Crystal, Symmetry, Case, Method, Remark, Result
gallium antimonide, -, "H–vacancy defect pair (H(i)–V(Ga)), charge -2, atom: Sb with 3 Ga at 2.63 to 2.64 Å, 2.3 Å from the defect", r2SCAN ΔSCF, "such values missed their lab check, which had only other elements; one k-point can split like atoms by about 0.3 eV", core-level Sb 3d binding-energy shift (relative to the perfect crystal) -0.93 eV; initial-state part of the Sb 3d shift (relative to the perfect crystal) -0.91 eV; final-state (screening) part of the Sb 3d shift (relative to the perfect crystal) -0.02 eV
amorphous 1:1:4 indium-gallium-zinc oxide, -, "In atom (bonded to 6 O; 3.82 Å from the defect) at an O vacancy holding two H (charge 0; as two H on metals; the missing O was bonded to 2 In and 2 Zn; nearest metals In at 2.0 Å, Zn at 2.1 Å, Zn at 2.2 Å, In at 2.9 Å and Ga at 3.1 Å)", LAK on r2SCAN geometries, "such values missed their lab check, which had only other elements; a learned potential made the glass", quadrupole coupling C_Q of ¹¹⁵In -181 MHz
amorphous Ga-Zn oxide (Ga:Zn = 1:5), -, "O atom (neighbours Ga at 1.88 Å (which has 4 O), Zn at 1.99 Å (4 O), Zn at 2.00 Å (4 O), Zn at 2.08 Å (5 O)), defect-free, quenched sample 5", LAK ΔSCF on r2SCAN geometries, not checked against measurements; a learned potential made the glass, core-level O 1s binding-energy shift (relative to its element's mean in the defect-free film) 0.35 eV
RhSi, Pnma, "Li migration by the interstitial mechanism, axes b < a < c", r2SCAN, not checked against measurements, migration barrier (along [010]) 1.26 eV; migration barrier (within the (100) plane) 1.33 eV; migration barrier (in all three dimensions) 2.04 eV; solution energy at the highest saddle (against bulk Li) 2.21 eV
the reaction CH3CHO* → CH3CO* + H* on Al/Cu-terminated η2-CuAl(001) (axes b < c < a), -, -, harmonic transition-state theory on r2SCAN+rVV10//rev-vdW-DF2, the same calculation in rev-vdW-DF2 missed its lab check on barriers, "log10 of the forward rate constant in s⁻¹ (200 °C) 7.0; log10 of the forward rate constant in s⁻¹ (300 °C) 8.1; log10 of the forward rate constant in s⁻¹ (400 °C) 8.8; log10 of the backward rate constant in s⁻¹ (300 °C, per site at unit coverages) 10.3; log10 of the reaction probability per collision from the gas (300 °C) 0.0"
gallium nitride, -, "Li–Ge defect pair (Li(Ga)–Ge(Ga)), net spin moment: 2 μB for charge +1, 1 μB for charge 0", HSE06, from an extrapolated curve; such values missed their lab check, "relaxation energy (charge +1, from the geometry of charge 0) 0.60 eV; Huang Rhys factor (charge +1, from the geometry of charge 0) 15"
indium nitride, -, Au-for-In substitution, HSE06, -, "distance from the Au atom to its nearest neighbour, N (charge +2) 2.04 Å; displacement of the Au atom from the lattice site (charge +2) 0.89 Å"
"hydroxylated wurtzite ZnO(0001), with 5.6 bridging OH per nm²", -, "surface Zn atom (bonded to 3 O, and to O of the adsorbate; 1.2 Å below the adsorbate-free surface's top heavy atom; one of 2 alike) beside intact adsorbed H2O2, coverage 0.92 per nm²", HSE06 ΔSCF on r2SCAN+rVV10 geometries, "the slab has an unscreened polarization field; the slab's own field lowers the top's lines by roughly 0.2 eV against the substrate's; its calibration, in a metal, may not carry over; at best metastable, as a reacted form is lower; a bond of the surface opens", "core-level Zn 2p3/2 binding energy (from the vacuum level of the adsorbate-free surface, calibrated to one measured line) 1024.25 eV"
Ir(Me-amd) adsorbed on Si-terminated IrSi(011) (axes b < a < c) precovered with 15.3 Si per nm², -, "1.57 nm² cell, Me-amd: N,N'-dimethylacetamidinate", rev-vdW-DF2, "the surface itself rearranges; the layer rearranges into a higher form than its reference, and a lower one may exist; the layer is metastable", shortest bond from adsorbate Ir to surface Si 2.34 Å; shortest bond from adsorbate N to surface Si 1.80 Å; Ir-N bond length within the adsorbate 2.15 Å; longest C-N bond length within the adsorbate 1.46 Å; C-C bond length within the adsorbate 1.50 Å
amorphous In3GaZn2O8 with an amorphous HfO2 overlayer, -, Zn atom (bonded to 2 O at 1.96 to 2.06 Å and 1 Hf at 3.06 Å; 1.5 Å from the defect's centre; 1.0 Å into the amorphous In3GaZn2O8 from the interface) at an O vacancy (charge 0; 0.1 Å into the amorphous HfO2 from the interface) in a stack, HSE06 ΔSCF, atoms' shifts narrowly missed their lab check; one small model of the interface, core-level Zn 2p binding-energy shift (relative to the mean line inside the amorphous In3GaZn2O8 without the defect) -0.60 eV
"Ti(OiPr)4 adsorbed on fluorinated monoclinic ZrO2(-111), with 18.0 F per nm²", -, "intact molecule, surface coverage 0.56 nm^-2", r2SCAN+rVV10, "the surface is metastable, as it has a lower form; a bond of the surface opens", shortest bond from adsorbate O to surface Zr 2.12 Å; shortest bond from adsorbate Ti to surface F 2.05 Å; largest change in Ti-O bond length on adsorption 0.215 Å; largest change in C-O bond length on adsorption 0.055 Å; largest change in C-C bond length on adsorption -0.012 Å
EtCp adsorbed on Al-terminated NiAl(100), -, -, RPBE//rev-vdW-DF2, the same calculation in rev-vdW-DF2 missed its lab check, formation energy (against CH4(g) and H2(g)) 6.82 eV
HI adsorbed on Rh(111) precovered with 3.0 CH2CHCH2 per nm², -, 1.01 nm² cell, rev-vdW-DF2, an adsorbed state may be short-lived, shortest bond from adsorbate I to surface Rh 2.65 Å; I-H bond length within the adsorbate 1.72 Å
a-InGaO (In:Ga = 2:1), -, "O atom (bonded to 2 In and 1 Ga; to 2 In and 2 Ga without the defect; 3.07 Å from the defect) at interstitial H (charge -1; as a hydroxyl; nearest metals Ga at 2.4 Å, In at 2.5 Å, In at 2.7 Å, In at 2.7 Å and In at 2.8 Å)", r2SCAN, "such values missed their lab check; a learned potential made the glass; metals trap two of the electrons, and in HSE06 such forms are almost never as stable as charge +1", quadrupole coupling C_Q of ¹⁷O 4.05 MHz; field-gradient asymmetry η 0.33
β-Si3N4 (0001) with surface densities of 6.0 F and 6.0 NH per square nanometre, -, "one impact of a neutral 50 eV Ar atom, incident along the surface normal, aim point 0.1 Å from the topmost Si, trajectory 0.93 Å from F (1.1 Å above the top) and 0.10 Å from Si (0.1 Å below the top), T = 0 K", r2SCAN+rVV10 on r2SCAN geometries, "not checked against measurements; one trajectory, not a mean", "lasting energy change (of the relaxed slab and whatever left it, at rest, over the untouched slab and the free projectile) 4.18 eV"
P at the coincidence interface of Cu(111) with two sheets of graphene, -, "one solute atom per 0.66 nm², matched at 12:13 surface cells, rotated by 16.1°, graphene strained by -1.5% and -1.5%", r2SCAN+rVV10, "not checked against measurements; an idealized interface, with no sites tried inside the graphene", segregation energy from a substitutional site in bulk Cu (negative if bound) (most stable site) -1.00 eV
molybdenum on the aluminum site near the interface of a-Al2O3 on a-InGaZnO4, -, "z = 0.6 Å into a-Al2O3 (z = 0 at interface 2), bonding neighbors: 4 O", HSE06, one site in one model, "net spin moment (charge state +3) 0.00 μB; length of the Mo atom's shortest bond, to O (charge state +3) 1.750 Å; intrinsic atomic orbital (IAO) charge of the Mo atom (charge state +3) 1.94 e"
IGZO, P2/m, "Zn–Si defect pair (Zn(Ga)–Si(Ga)), cation-ordered structure, total magnetic moment 1 μB for q = +1 and 0 μB for q = 0", DD-r2SCAN, -, transition level above valence band (+1/0) 0.96 eV; transition level below conduction band (+1/0) 3.13 eV
MgZnSe2, P-4m2, "Na-for-Mg substitution, ordered phase of the alloy, optimal growth conditions for incorporation, chemical potentials of -1.92 eV (Na) and -2.87 eV (Mg) relative to their elemental references", r2SCAN+rVV10 with HSE06 band edges, not checked against measurements, formation energy with Fermi level at valence band top (charge +1) 1.25 eV; formation energy with Fermi level at valence band top (charge -1) 2.05 eV; formation energy with Fermi level in mid gap 0.58 eV
germanium, -, "Li–vacancy defect pair (Li(i)–V(Ge)), net spin moment: 1 μB for charge -2, 0 μB for charge -3", HSE06, "from an extrapolated curve; such barriers missed their lab check, and real ones can be far lower", classical capture barrier from the configuration-coordinate curves (electron capture at charge -2) 0.00 eV
Ni2Si, Pnma, "Na migration by the vacancy mechanism, on Ni's site, paired with a vacancy of Ni, axes b < a < c", r2SCAN, not checked against measurements; activation energies built on it missed their lab check, migration barrier (along [100]) 1.55 eV; upper bound on the migration barrier (within the (001) plane) 1.78 eV; upper bound on the migration barrier (in all three dimensions) 1.94 eV; top of the highest hop in which the guest moves (above the lowest guest-vacancy pair) 1.16 eV
Mn at the coincidence interface of Ir(111) with N-terminated wurtzite AlN(000-1), -, "substituting on the most open Ir site, one solute atom per 0.77 nm², matched at 4:3 surface cells, rotated by 30°, AlN strained by 1% and 1%", r2SCAN, "not checked against measurements; an idealized interface, with no sites tried inside the AlN", segregation energy from a substitutional site in bulk Ir (negative if bound) -0.51 eV
3C-silicon carbide, -, "Co-for-C substitution, charge state +2, 1 unpaired electron, off-center Co, resembling a vacancy-interstitial pair", r2SCAN, "rough, as a distortion around the defect is nearly unstable", stretching force constant between Co and C (the 2 nearest C among the neighbors of Co and of its starting site) 4.7 eV/Å²; stretching force constant between Co and Si (the nearest Si among the neighbors of Co and of its starting site) 10.4 eV/Å²; stretching force constant between Co and Si (the 2nd to 3rd nearest Si among the neighbors of Co and of its starting site) 11.9 eV/Å²; stretching force constant between Co and C (the 3rd nearest C among the neighbors of Co and of its starting site) 4.9 eV/Å²; stretching force constant between Co and Si (the 4th nearest Si among the neighbors of Co and of its starting site) -2.1 eV/Å²
rutile magnesium fluoride, P42/mnm, Mn-for-Mg substitution, DD-RSH-CAM, this method missed its lab check, lowest stable charge -1 e